Computed values

formula  symmetry  case  method  theoretical band gap [eV]  expt.
Hf2Pt2GaBi  I-42d  (1 1 0) surface, 4.5 Å slab  r2SCAN+D3(BJ)-ATM  0.0  -
Mn2Pd3Au6  C2/m  -  HSE06  0.0  -
NbRhSb  F-43m  -  r2SCAN  0.0  -
SrMgLaIn  F-43m  (110) surface, 8.4 Å film  r2SCAN+rVV10  0.0  -
Al3GaNPAs2  Cm  -  rSCAN  1.0  -
Ba2Pt4InSn  P-3m1  (10-10) surface, 4.0 Å film  HSE12  0.0  -
Al4P2AsSb  P3m1  (11-20) surface, 6.0 Å film  HSE06  1.3  -
Fe4Pt4Pd2MnNi5  P2/m  -  PBEsol  0.0  -
Cd2HgS3  Imm2  -  HSE06  1.3  -
Zr2AuB2  Cmmm  (110) surface, 9.1 Å film  MVS  0.0  -
K2PdNiH6  P-3m1  (11-20) surface, 11.2 Å slab  PBEsol  0.0  -
NiCl2  P63mc  sheet, 3 layers  GW (G0W0@r2SCAN)  5.1  bulk NiCl2 (R-3m): band gap 4.7 eV